formula	space group	system	method	remark	result
LiH3O2	C2/m	-0.75% biaxial strain in the (001) plane	r2SCAN+D4	-	hole effective mass (harmonic mean over directions) 3.268 m_e
Mg2Al2Se5	P-3m1	+1.5% shear strain between [1-100] and [0001]	r²SCAN	-	hole effective mass (harmonic mean over directions) 0.698 m_e
Se2S	P21	under 8 GPa	LDA	-	hole effective mass (harmonic mean over directions) 0.163 m_e
GaAlPSb	P-4m2	-	WC	-	hole effective mass (harmonic mean over directions) 0.151 m_e
CsK2InBr4	I4/mmm	under 4 GPa	PBEsol	-	hole effective mass (harmonic mean over directions) 0.287 m_e
argyrodite-type Li6PSe5Cl	-	-	mTASK	doubtful	hole effective mass (harmonic mean over directions) 3.866 m_e
LaHfPO6	P312	-	LDA	-	hole effective mass (harmonic mean over directions) 1.183 m_e
C8H8OSe2	P-1	under 1 GPa	r2SCAN+rVV10	-	hole effective mass (harmonic mean over directions) 2.053 m_e
Ga2SSe2	Cc	-	r²SCAN	-	hole effective mass (harmonic mean over directions) 0.607 m_e; polycrystalline shear modulus in the Voigt-Reuss-Hill approximation 23.83 GPa; VRH-averaged elastic modulus E 58.15 GPa; isotropic Poisson ratio (VRH) 0.220; v_L (polycrystal) 3.843 km s⁻¹
corundum-type In2O3	R-3c	-4.5% uniaxial strain along [1-100]	HSE06	doubtful	hole effective mass (harmonic mean over directions) 1.327 m_e
Zn4SSe2Te	C222	-	PBEsol	-	hole effective mass (harmonic mean over directions) 0.256 m_e
C2H6N10O2	P-1	under 1.5 GPa	HLE16	doubtful	hole effective mass (harmonic mean over directions) 6.305 m_e